First-principles data

indium monotelluride (InTe) [C2/m, #12] by PET-MAD-S 1.6+D3(BJ) (machine-learned potential) (remark: doubtful: it relaxed to a cell whose proportions differ from the given one's by over 8%) → modulus of rigidity (Hill average) 14.32 GPa, Hill-averaged Young's modulus 35.77 GPa, total-energy difference E − E_P-6m2 29.02 meV per atom, Poisson's ratio from the Hill-averaged bulk and shear moduli 0.248
LiAlMn4Se8 [F-43m, #216] by SevenNet-l3i5 (machine-learned potential) (remark: not the ground state) → modulus of rigidity (Hill average) 16.68 GPa, Hill-averaged Young's modulus 45.61 GPa, elastic stiffness constant C11 68.44 GPa, elastic stiffness constant C12 51.90 GPa, elastic stiffness constant C44 26.58 GPa
LiScO2 [R-3m] by MACE-MPA-0 (machine-learned potential) → modulus of rigidity (Hill average) 66.31 GPa, Hill-averaged Young's modulus 165.8 GPa, max. Γ phonon freq. (computed cell) 538.0 cm^-1, Poisson's ratio from the Hill-averaged bulk and shear moduli 0.250, polycrystalline longitudinal sound velocity 7.727 km/s, transverse acoustic velocity v_T in polycrystalline form 4.459 km/s
CuVAsO6 [Cc, #9] by SevenNet-l3i5 (machine-learned potential) → modulus of rigidity (Hill average) 24.15 GPa, Hill-averaged Young's modulus 62.96 GPa
stishovite (SiO2) [P42/mnm] by PBEsol → modulus of rigidity (Hill average) 209.3 GPa, Hill-averaged Young's modulus 506.6 GPa, elastic stiffness constant C11 418.1 GPa, elastic stiffness constant C12 196.0 GPa, elastic stiffness constant C13 185.7 GPa [observed: shear modulus = 220 GPa (stishovite), Young's modulus = 536.16 GPa (stishovite, 298 K, isotropic aggregate average from single-crystal elastic constants), C11 = 453 GPa (stishovite (rutile structure), 298 K), C12 = 211 GPa (stishovite (rutile structure), 298 K), C13 = 203 GPa (stishovite (rutile structure), 298 K)]
Ba2La2MnO6 [I4/mmm, #139] by PET-OMat-S (machine-learned potential) → modulus of rigidity (Hill average) 50.30 GPa, Hill-averaged Young's modulus 123.6 GPa, elastic stiffness constant C11 158.4 GPa, elastic stiffness constant C12 35.05 GPa, elastic stiffness constant C13 47.76 GPa, elastic stiffness constant C33 110.5 GPa
ZnGaAlO4 [Imma, #74] by MACE-MPA-0+D3(BJ) (machine-learned potential) → modulus of rigidity (Hill average) 85.22 GPa, Hill-averaged Young's modulus 221.9 GPa, Poisson's ratio from the Hill-averaged bulk and shear moduli 0.302, polycrystalline longitudinal sound velocity 7.519 km/s, transverse acoustic velocity v_T in polycrystalline form 4.006 km/s, θ_D^el 616.4 K
ZrMoS4 [P-6m2, #187] by GFN1-xTB (tight binding) (remark: doubtful: it relaxed to a cell whose proportions differ from the given one's by over 8%) → modulus of rigidity (Hill average) 20.27 GPa, Hill-averaged Young's modulus 53.96 GPa, elastic stiffness constant C11 128.2 GPa, elastic stiffness constant C12 54.92 GPa, elastic stiffness constant C13 16.95 GPa